Calculations on an isolated pair of neutral B and Bi atoms (lowest electronic state found, relative to the separate atoms) with scalar-relativistic r2SCAN (remark: not checked against measurements; lacks spin-orbit coupling, which matters here) yield a two-body interaction energy at 0.8 Å separation of 146.4 eV, a two-body interaction energy at 0.9 Å separation of 91.69 eV, a two-body interaction energy at 1 Å separation of 58.54 eV, a two-body interaction energy at 1.1 Å separation of 37.60 eV, a two-body interaction energy at 1.2 Å separation of 23.92 eV and a two-body interaction energy at 1.3 Å separation of 14.78 eV.
With ωB97M-V//ωB97X-D3(BJ), we obtain for the gas-phase dissociative ionization e⁻ + GaMe2(StBu) → GaMe2 + StBu⁺ (rearranged) + 2 e⁻ (remark: not checked against measurements) a 0 K thermochemical limit for the reaction of 9.91 eV.
With hybrid DFT (HSE06), we obtain for an O vacancy with added NH near the interface of amorphous SiO2 on amorphous InGaZnO4 (model 2) (0.5 Å into the amorphous InGaZnO4 from interface 1) (remark: one site in one model; one charge is only metastable; the glass itself may hold the carrier; the passivant doesn't stay bonded at the defect; includes a wider rearrangement of the stack; an unsure charge correction; this method missed its lab check) an E(+4/+3) − E<sub>V</sub>, with E<sub>V</sub> of amorphous InGaZnO<sub>4</sub> of -0.37 eV.
With hybrid DFT (HSE06), we obtain for a pair of H atoms in an O vacancy of amorphous InGaZnO<sub>4</sub> (cooling rate 270 K/ps) (remark: a learned potential made the glass; not checked against measurements; the RPA puts such levels lower in energy) a standard deviation of the ε(+2/0) transition level across defect sites of 0.13 eV and a site-to-site variation (standard deviation) of the +2/0 level, after any energetically favourable hop at each charge of 0.13 eV.
Calculations on the S–Kr pair (neutral atoms, isolated) (lowest state found, V(r)/(Z_1Z_2e²/4πε_0r)) with scalar-relativistic r2SCAN (remark: not checked against measurements) yield a φ(r = 1.1 Å) of 0.0103, a φ(r = 1.2 Å) of 0.00736, a φ(r = 1.3 Å) of 0.00518, a φ(r = 1.4 Å) of 0.00360, a φ(r = 1.5 Å) of 0.00248 and a φ(r = 1.6 Å) of 0.00170.
Calculations on the reaction O-H* + (O)2GaMe* → (O)3Ga* + CH4 (later ligand exchange; following O-H* + GaMe3 → O-GaMe2* + CH4 and then O-H* + O-GaMe2* → (O)2GaMe* + CH4; the grafted Ga is bonded to two O of the surface) on amorphous SiO<sub>2</sub> with an areal OH density of 4.1 groups/nm² (1.45 nm² slab cell) with r2SCAN+rVV10 (remark: this method missed its lab check on barriers; may be largely strain; one patch of a glass that a learned potential made) yield an activation energy of 2.27 eV and a reverse activation energy from the adsorbed products of 1.11 eV.
Calculations on the wet-etch step in which aqueous F⁻ breaks the Si-Ge bond of the SiGe cluster model SiF<sub>3</sub>-GeH<sub>3</sub> (3 additional explicit H₂O, etchant at 1 mol L⁻¹, associative reaction path) with ωB97M-V/SMD//B3LYP-D4 (remark: this method missed its lab check; no saddle was found, so a constrained structure stands in for it; in ωB97M-V/SMD it lies below a neighboring minimum, so is no barrier from that side) yield a ΔG‡(TS1) vs. separated reactants (Si–F formation, 25 °C) of 30.7 kJ mol⁻¹.
Calculations on an O atom (neighbours In at 2.10 Å (which has 5 O), Zn at 2.14 Å (4 O), In at 2.16 Å (5 O), In at 2.20 Å (6 O); 2.87 Å from the defect) at an O vacancy holding one H (charge +1; as H on metal; the missing O was bonded to 2 In and 2 Zn; nearest metals In at 2.1 Å, Zn at 2.2 Å, In at 2.5 Å, Zn at 2.7 Å and Zn at 2.7 Å) in amorphous In-Zn oxide (In:Zn = 1:3) with DFT (r2SCAN) (remark: such values missed their lab check; a learned potential made the glass) yield a C_Q(¹⁷O) of 3.31 MHz and an EFG asymmetry parameter η of 0.58.
Calculations on intact adsorbed MeOH on GaAs(110) (clean surface) (areal coverage of 0.74 per square nanometer) with r2SCAN on r2SCAN+rVV10 geometries yield a ΔE<sub>vac</sub> relative to the adsorbate-free surface of -0.54 eV.
Calculations on the reaction Ir(MeCp)(cod)(g) + 7 N2H4(g) → Ir(s) + 14 HCN(g) + 33/2 H2(g) (cod: 1,5-cyclooctadiene) with ωB97M-V with measured sublimation enthalpies (remark: this method missed its lab check) yield a ΔH<sub>r</sub> at 298 K of 12.35 eV.
Calculations on the reaction SiH<sub>2</sub>(NSi<sub>2</sub>H<sub>6</sub>)(g) + e⁻ → SiH(NSi<sub>2</sub>H<sub>6</sub>)⁺(g) + H⁻(g) + e⁻ with CCSD(T)//ωB97X-D3(BJ) (remark: not checked against measurements) yield a 0 K thermochemical limit for the reaction of 9.74 eV.
With r2SCAN+rVV10, we obtain for a freestanding ZrO<sub>2</sub> membrane with (100) faces and 5 cation layers, derived from the monoclinic P21/c polymorph (nothing adsorbed on either face) (remark: this method missed its lab check) a (d_1,2 − d<sub>bulk</sub>)/d<sub>bulk</sub> for cation planes numbered from the face with higher E<sub>vac</sub> of -2.2 %, a (d_2,3 − d<sub>bulk</sub>)/d<sub>bulk</sub> for cation planes numbered from the face with higher E<sub>vac</sub> of 0.2 %, a (d_3,4 − d<sub>bulk</sub>)/d<sub>bulk</sub> for cation planes numbered from the face with higher E<sub>vac</sub> of -1.7 % and a (d_4,5 − d<sub>bulk</sub>)/d<sub>bulk</sub> for cation planes numbered from the face with higher E<sub>vac</sub> of -1.7 %.
With rev-vdW-DF2, we obtain for the reaction Nb(CH3NCH2)(N(CH3)2)4* → Nb(N(CH3)2)4* + CH3NCH2* on Si-terminated NbSi2(10-12) (remark: this method missed its lab check; the barrier may be far too high, as the path may not begin at the reactant's lowest pose) a forward activation barrier from the adsorbed reactant of 0.74 eV.
Calculations on adsorbed MoO<sub>2</sub>Cl<sub>2</sub> + adsorbed Si → adsorbed MoO<sub>2</sub>Cl + adsorbed SiCl on Si-terminated Mo<sub>3</sub>Si(110) with harmonic transition-state theory on rev-vdW-DF2 (remark: this method missed its lab check on barriers; the barrier may be too low, as DFT didn't follow the whole path) yield a log10 of the forward rate constant in s⁻¹ at 200 °C, per site at unit coverages of 3.7, a log10 of the forward rate constant in s⁻¹ at 300 °C, per site at unit coverages of 5.2, a log10 of the forward rate constant in s⁻¹ at 400 °C, per site at unit coverages of 6.3 and a log10 k<sub>b</sub> (s⁻¹ per site, unit coverages) at 300 °C of 4.7.
With ωB97M-V/SMD//B3LYP-D4, we obtain for the aqueous cleavage of the Si-O bond of Si(CH3)2(OSi(CH3)3)-OSi(CH3)3 by OH⁻ (3 additional explicit H₂O, etchant at 1 mol L⁻¹, associative reaction path) (remark: this method missed its lab check) a gas-phase electronic energy component of the Gibbs free energy of activation at 25 °C of -66.6 kJ mol⁻¹, an implicit-solvent correction to the activation free energy at 25 °C of 69.9 kJ mol⁻¹, a zero-point correction to the Gibbs free energy barrier at 25 °C of 21.6 kJ mol⁻¹, a ΔH<sub>therm</sub> contribution to ΔG‡(25 °C) of -5.3 kJ mol⁻¹ and a −TΔS contribution to ΔG‡ at 25 °C of 67.9 kJ mol⁻¹.
Calculations on a vacancy of P in zinc-blende GaP [F-43m] (in its lowest form at each charge) with hybrid DFT (HSE06) (remark: not checked against measurements) yield a relaxation volume for q = -1, E<sub>F</sub> at the VBM of -20.6 Å³, a ΔV<sub>rel</sub> (q = -1, E<sub>F</sub> = E<sub>C</sub>) of -17.4 Å³, a lower bound over defect orientations of the formation energy change per unit tensile biaxial strain in the (001) plane, charge -1, Fermi level at VBM of 31 meV/%, a biaxial strain coefficient of the defect formation energy ((001) plane, tensile positive), highest value over all orientations, charge state -1, Fermi energy at the valence-band edge of 324 meV/%, a rate of change of the formation energy with uniaxial-stress tensile strain along [110], q = -1, Fermi energy at the valence band edge, lowest value over orientations of 15 meV/% and a max. dE_f/dε over orientations (uniaxial stress ∥ [110], tensile ε > 0, q = -1, E<sub>F</sub> = E<sub>VBM</sub>) of 158 meV/%.